Computed values

o-HfO2 (space group Pca2_1, no. 29), titanium-on-hafnium substitution, charge -2, spin 1, about C1 symmetry, nucleus: Hf with 7 O at 2.06 to 2.22 Å, 3.45 Å from the atom with the most spin by r2SCAN on HSE06 geometries (remark: hardly checked against measurements for such a metal; the electron may be partly the host's own; the isotropic part lacks core polarization) → isotropic component of the ¹⁷⁷Hf hyperfine tensor 3.59 MHz, dipolar ¹⁷⁷Hf hyperfine coupling constant T (A∥ = a_iso + 2T) -0.18 MHz